Computed values

Crystal & System & Functional & Remark & Vertical emission energy for radiative capture of an electron by the defect in charge state -1 [eV] & Vertical photoionization energy for electron emission from charge state -2 [eV] \\
\hline
baddeleyite-type hafnium oxide & hafnium-site palladium, total spin moment of 1 μB in the -1 charge state and 0 μB in the -2 charge state, with a metastable structure in the -2 charge state & DFT (r2SCAN) & a lower electronic state was found; such energies were too low in their lab check & 0.80 & 2.74 \\